Computed values

We ran r2SCAN meta-GGA on a Zn atom (bonded to 4 O; 3.49 Å from the defect) at interstitial H (charge +1; as a hydroxyl; nearest metals Ga at 2.4 Å, Zn at 2.5 Å, Ga at 2.7 Å, Ga at 3.4 Å and Zn at 3.5 Å) in amorphous InGaZnO4 with a low mass density of 5.24 g cm⁻³ (remark: not checked against measurements; a learned potential made the glass; without the cell's charged background, about 0.2 eV higher per unit of positive charge; with the core hole its sign may differ) and found that its initial-state Zn 1s core-level shift (CLS) from the mean Zn binding energy in the defect-free film is -0.17 eV and its initial-state contribution to the Zn 1s binding energy shift, referenced to the same atom with no defect present is -0.04 eV.